## a free-standing (110) film of 3 cation layers cut from monoclinic (P21/c) HfO2, bare
r²SCAN+rVV10 results
remark: not checked against measurements; it may have no barrier to the lower form; only metastable
surface stress along the 5.25 Å cell edge (tensile positive): -0.26 N/m
diagonal component of the surface stress tensor perpendicular to the 5.25 Å lattice vector (tension taken as positive): 4.71 N/m
shear surface stress along the 5.25 Å cell edge (absolute value): 0.23 N/m